Calculated properties

Q: What does r²SCAN on HSE06 geometries give for the Si(N) defect in AlN (charge 0, spin 1/2, about C1 symmetry, nucleus: Al with 3 N at 1.86 to 1.89 Å and 1 Si at 2.27 Å, 2.27 Å from the atom with the most spin) (remark: the isotropic part lacks core polarization)?
A: The ²⁷Al Fermi contact coupling A_iso is 105 MHz and the axial hyperfine coupling constant b of ²⁷Al with A∥ = a + 2b is 17.6 MHz.

Task: estimate the r²SCAN on HSE06 geometries result for the Ge(Al) defect in sapphire (Al2O3) (charge 0, spin 1/2, about C3 symmetry, nucleus: Al with 6 O at 1.85 to 1.97 Å, 3.59 Å from the atom with the most spin, mean of 3 alike) (remark: this charge is never the stable one; the isotropic part lacks core polarization).
Answer: ²⁷Al Fermi contact coupling A_iso 5.62 MHz and axial hyperfine coupling constant b of ²⁷Al with A∥ = a + 2b 0.54 MHz